Computed values

Compound & System & Theory & Remark & ε(-2/-3) − E_VBM, GaN [eV] \\
\hline
vacancy on the Ga site near the interface of SiO2 on both polar surfaces of GaN & 1.2 Å into GaN from interface 2, N-polarity (000-1) face of GaN touching SiO2, 4 bonds to N & TASK & one site in one model; a metastable level in HSE06; the defect moves or rebonds away from this site; not converged with the cell's size; an unsure charge correction; the same calculation in HSE06 missed its lab check & 1.55 \\